First-principles data

With DFT-r2SCAN, we obtain for a freestanding sheet of 3R graphite (C) (layer count 3) (remark: doubtful) a WF of 4.35 eV. Measurements on C (graphene) find a work function of 4.5 eV (monolayer, undoped).

With DFT-PBEsol, we obtain for a slab model of the (111) surface of Sn (thickness ≈ 8 Å, Ag substituted for the outermost Sn) a WF of 4.29 eV.

With MACE-MPA-0 (machine-learned potential), we obtain for a (001)-oriented surface of orthorhombic Ni2Cu3 [Immm] (film thickness 18.6 Å) a surface energy of 1.64 J m⁻².

With DFT-PBEsol, we obtain for a (100)-oriented surface of orthorhombic TaNbAsP [Imm2] (film thickness 6.7 Å) an average nearest-neighbor distance ⟨dNN⟩ of 2.472 Å, a film thickness (nucleus to nucleus) of 5.326 Å and a minimum nearest-neighbour distance of 2.370 Å.

With PET-OMat-S+D3(BJ) (machine-learned potential), we obtain for W2MoS3Se3 [Cm] a lowest zone-centre optic mode frequency (negative when imaginary) of 100.7 cm⁻¹.

Calculations on W with DFT-PBE yield a DOS near EF (about ±0.2 eV) of 0.448 states/eV per atom and a Fermi-surface average of vF of 8.004 10⁵ m/s.

Calculations on tetragonal Ti3Pt2NiGe3 [I-4m2] with MACE-MPA-0 (machine-learned potential) (remark: without LO-TO splitting) yield a top zone-centre optical mode of 250 cm⁻¹.

Calculations on a (11-20)-oriented surface of trigonal HfNbCrN3 [P3m1] (film thickness 6.3 Å) with DFT-PBE (remark: doubtful) yield a WF of 3.51 eV.

Calculations on tungsten-site molybdenum in tetragonal W2B [I4/mcm] (1 out of 16) with r2SCAN+SOC (remark: doubtful: it includes the strain energy of another functional's geometry) yield a ΔE_sub of -0.12 eV.

With DFT-r2SCAN, we obtain for trigonal InGaAlAs3 [P3m1] an electron effective mass of 0.06 m₀.

Calculations on monoclinic SnGe2Si21 [Cm] with DFT-PBEsol yield a formation enthalpy of 0.04 eV atom⁻¹.

With HSE06@PBE, we obtain for a (001)-oriented surface of monoclinic NaSbO2 [C2/c] (film thickness 6.6 Å) a computed min. direct gap of 2.804 eV.

With DFT (LDA), we obtain for the (10-10) surface of IrPt [R-3m] (6.3 Å film) an average nearest-neighbor distance ⟨dNN⟩ of 2.611 Å, a film thickness (nucleus to nucleus) of 5.093 Å and a minimum nearest-neighbour distance of 2.567 Å.

Calculations on orthorhombic Ti3MoN2 [Imm2] with DFT-PBEsol yield a formation enthalpy of -1.23 eV atom⁻¹.

Calculations on tetragonal Al3As2P [I-4m2] with DFT-r2SCAN (remark: doubtful) yield an electron effective mass of 0.32 m₀.

With MACE-MPA-0 (machine-learned potential), we obtain for monoclinic Sn3Te2 [P2_1/m] a B0 of 31 GPa.

With DFT-PBEsol, we obtain for hexagonal WSiC2 [P6_3mc] a lattice constant a of 3.086 Å, a unit-cell parameter c of 11.19 Å, a density of 8.496 g/cc, an average nearest-neighbor distance ⟨dNN⟩ of 1.927 Å and a minimum nearest-neighbour distance of 1.871 Å.

Calculations on the (110) surface of LiAg2Ge [Fm-3m] (4.5 Å film) with DFT-PBEsol yield a DOS near EF (about ±0.2 eV) of 0.341 states/eV per atom.

Calculations on Co2AsI [P-6m2] with DFT-PBE (remark: doubtful: it includes the strain energy of another functional's geometry) yield a formation enthalpy of 0.17 eV atom⁻¹.

With PBE+D3(BJ), we obtain for a sheet of 2H-PbI2 [P-3m1] (2 layers) a mh* (harmonic average over directions) of 1.877 m₀.

With PBE+D3(BJ), we obtain for monoclinic As2S3 [C2/m] a computed max. energy gap near EF of 0.828 eV and a computed occupied-unoccupied gap of 0.828 eV. In experiments on As2S3 (amorphous), the optical gap is 2.4 eV (Tauc gap, bulk glass, approximate).

With DFT-PBEsol, we obtain for MgSeO [R3] a computed max. energy gap near EF of 1.316 eV and a computed occupied-unoccupied gap of 1.316 eV.

With SCAN, we obtain for rhombohedral Ti2NbTa2C5 [R3m] a DOS near EF (about ±0.4 eV) of 0.297 states/eV per atom.

With WC, we obtain for a (001)-oriented surface of tetragonal PtPd2 [I4/mmm] (film thickness 5.9 Å) a computed band gap Eg of 0.00 eV.

With DFT-PBE, we obtain for a (010)-oriented surface of monoclinic Ti2PtNiSi2 [P2_1/m] (film thickness 5.6 Å) (remark: doubtful: it includes the strain energy of another functional's geometry) a surface energy of 2.35 J m⁻².

With vdW-DF-cx, we obtain for a neutral arsenic-on-tin antisite (next to 6 As) in cubic ordered SnAs0.75P0.25 [Pm-3m] (supercell size: 32 atoms) a DOS near EF (about ±0.4 eV) of 0.370 states/eV per atom.

Calculations on a neutral Zn vacancy in ZnSiPAs [R3m] (28-atom cell, from the pure elements) with DFT (LDA) yield a formation enthalpy of 2.35 eV.

Calculations on InS [R3m] with HSE06@PBE yield a computed min. direct gap of 1.300 eV. As measured, InS (β, orthorhombic) has a smallest direct gap of 2.58 eV.

Calculations on orthorhombic Ta2Nb2C3N [Cmm2] with PET-OMAD-S (machine-learned potential) yield a B0 of 275 GPa.

Calculations on a (001)-oriented surface of Ag (film thickness 8.0 Å) with DFT (LDA) yield a WF of 4.65 eV. In experiments on it, the work function is 4.64 eV (fcc, single crystal, (001) face).

Calculations on Sb substituting for Se (site 1 of 3) in Mo2SSe3 [P3m1] (1 in 12) with PBE+D3(BJ) (remark: doubtful) yield a net μ_spin per cell of 0.473 μ_B and a maximum local spin moment of 0.058 μ_B.

Calculations on oxygen-site nitrogen (site 2 of 4) in monoclinic HfZr2TiO8 [P2] (1 out of 32) with r2SCAN+D3(BJ)-ATM yield a net μ_spin per cell of 1 μ_B and a maximum local spin moment of 0.624 μ_B.